Calculated properties

UAu2Al2 intermetallic (space group Cmme), neutral Al-on-U antisite (Al_U), supercell size: 30 atoms
functional: MS1
remark: not the ground state
DOS within ~0.4 eV of EF: 0.800 states/eV per atom
spin polarization P close to the Fermi level: 42.72 %
total spin magnetic moment of the cell: 13.97 Bohr magnetons
highest spin magnetic moment among all atomic sites: 2.562 Bohr magnetons

Ti2Co3Al intermetallic (space group Cmmm), (100) surface, 8.2 Å thin film
functional: PET-OMat-S (machine-learned potential)
specific surface energy: 1.9 J m⁻²